Simulation summary

formula & case & functional & remark & result \\
\hline
monoclinic HfO$_{2}$ & Au at an interstitial site, charge state +1 & r2SCAN & such values missed their lab check & initial-state O 1s binding-energy shift from the perfect crystal (one atom 3.1 Å from the defect's centre) 0.33 eV; initial-state O 1s binding-energy shift from the perfect crystal (one atom 3.2 Å from the defect's centre) 0.27 eV; initial-state O 1s binding-energy shift from the perfect crystal (one atom 4.3 Å from the defect's centre) 0.37 eV; initial-state O 1s binding-energy shift from the perfect crystal (one atom 4.5 Å from the defect's centre) 0.37 eV \\
alpha-quartz SiO$_{2}$ & vacancy–vacancy complex (Va$_{\mathrm{O}}$–Va$_{\mathrm{O}}$), charge state +2 & r2SCAN & such values missed their lab check; an unsure alignment & initial-state O 1s binding-energy shift from the perfect crystal (one atom 5.0 Å from the defect's centre) 1.62 eV; initial-state O 1s binding-energy shift from the perfect crystal (one atom 5.1 Å from the defect's centre) 1.65 eV; initial-state O 1s binding-energy shift from the perfect crystal (one atom 5.3 Å from the defect's centre) 1.64 eV; initial-state O 1s binding-energy shift from the perfect crystal (one atom 5.8 Å from the defect's centre) 1.78 eV \\